Calculated properties

TlSbSi2S6 in C2/c / r2SCAN+rVV10 / enthalpy of formation: -0.58 eV/atom
Ca₂Pd₃O₈ in No. 12 / r²SCAN / mass density: 5.29 g/cm3 / energy above the convex hull of competing phases: 5 meV atom⁻¹ / cohesive energy: 4.43 eV/atom
Y₂(CN₂)NCl in No. 65 / r²SCAN / volume per atom: 15.7 Å^3/atom
AlMoO3 in R-3 / r2SCAN+U / volume per atom: 10.2 Å^3/atom
Sc₂Se₂S (1 3 1) in No. 12 / r²SCAN / surface energy σ: 0.50 J/m^2
Ce₃CBi in No. 221 / r2SCAN+rVV10 / enthalpy of formation: -0.61 eV/atom
Sc₃SbS₃ in No. 214 / r²SCAN / mass density: 3.63 g/cm3 / energy above the convex hull of competing phases: 83 meV atom⁻¹ / cohesive energy: 5.18 eV/atom
LiAgZn₄Al₂O₈ in No. 14 / derived from HSE06, and from the study of doping limits (r2SCAN, against HSE06's band edges) / Fermi energy range ΔEF between the two doping limits: 0.74 eV
CrCoB₈ in No. 10 / r²SCAN (remark: the magnetic order is undecided) / E(lowest non-FM order) − E(FM): -19.5 meV per magnetic atom
K2NiF4-type Ca₂GeO₄ in No. 139, interstitial ruthenium atom (Ruᵢ) / the study of a defect (r2SCAN, against HSE06's band edges) / defect formation energy E_f (EF at midgap, most favorable chemical potentials): 5.62 eV / E_f(Ru_i) at EF = E_VBM + Eg/2 with μ_Ru at its elemental value: 5.62 eV
RaIrGa₄ in No. 51 / GGA-PBEsol / elastic shear modulus: 31 GPa / Young's modulus E: 79 GPa
Pd2PtSb3 in P6322, (11-20) surface / RPBE / RPBE adsorption energy of H: -0.03 eV / RPBE adsorption energy of S: -0.10 eV / hydrogen adsorption energy minus sulfur adsorption energy calculated with the RPBE functional: 0.07 eV
RhBi₃ in No. 204 / r2SCAN+rVV10 / bulk modulus K: 83 GPa
BeAl₂C₂ in No. 1 / GGA-PBEsol / volume per atom: 10.0 Å^3/atom
V₃Ru₂Au₂ in No. 139 / r²SCAN / mass density: 11.98 g/cm3 / energy above the convex hull of competing phases: 75 meV atom⁻¹ / cohesive energy: 4.97 eV/atom / N(EF): 0.63 per eV per atom
TaMoTeF15 in P-3 / r2SCAN+rVV10 / bulk modulus K: 13 GPa
Bi₂Zr₅O₁₃ in No. 2 / r²SCAN / elongation of the equilibrium crystal habit: 1.09 / flatness of the equilibrium crystal habit: 1.3 / surface area fraction of the dominant form on the equilibrium crystal shape: 19 % / Wulff-averaged surface energy: 0.90 J/m^2 / formation energy of a 5-nanometer particle: -2.973 eV/atom / Wulff shape sphericity Ψ: 0.88
Li₅RhPd₄In₆ (1 1 0) in No. 216 / r²SCAN / molecular CH₄ adsorption energy (DFT, r2SCAN): -0.15 eV
FeThO₃ in No. 62 / r2SCAN+U / enthalpy of formation: -3.05 eV/atom
HfRuSb in F-43m / r2SCAN, from the Fermi surface / average Drude plasma frequency: 4.18 eV
TaIr2AlSb2 in I-42d / r2SCAN+rVV10 / elastic shear modulus: 65 GPa / Young's modulus E: 174 GPa
Ag2BeSiO4 in Pca21, neutral O vacancy / HSE / change in net spin moment caused by a single vacancy: 0.00 μ_B
Zr₂Os₃Ga in No. 194 / LDA / total magnetic moment per atom: 0.00 μB per atom
Mg₂Al₂GeTe₃ in No. 4, carriers: holes / HSE06 with spin-orbit coupling where it matters, at 300 K / hole density-of-states effective mass (HSE06): 1.59 mₑ
Hf4SbO6(AsO4)3 in Cm / HSE / calculated band gap: 5.19 eV
Mg3ZnIn8S16 in Pm / r2SCAN+rVV10 / bulk modulus K: 77 GPa
WAs₂Te₂ in No. 156 / r2SCAN+rVV10 / elastic shear modulus: 21 GPa / Young's modulus E: 53 GPa
Ti₄TaO₂ in No. 194 / r²SCAN / calculated band gap: 0.00 eV
Zr₃Ru₃SiP₂ (112̄1) in No. 189 / r²SCAN / surface energy σ: 1.88 J/m^2
Cu4Al3 in R-3 / r²SCAN / E_surf for the lowest-energy termination of the most easily formed face: 1.16 J/m^2 / WF of the most easily formed facet in its most stable termination: 4.68 eV / exposed Al fraction on the most stable surface (top view): 45 %
GaTe in No. 160, gap: HSE06, wavelength: 589, thickness: 500 / r2SCAN with independent particles and HSE06's gap, at long wavelengths / independent-particle refractive index in the long-wavelength limit: 2.89 / long-wavelength birefringence in the independent-particle approximation: 0.178
Mg₃Mn₂Te₅ in No. 44 / r²SCAN / largest local moment: 4.40 μ_B / saturation magnetisation μ_0M_s: 0.00 T / E(lowest non-FM order) − E(FM): -50 meV per magnetic atom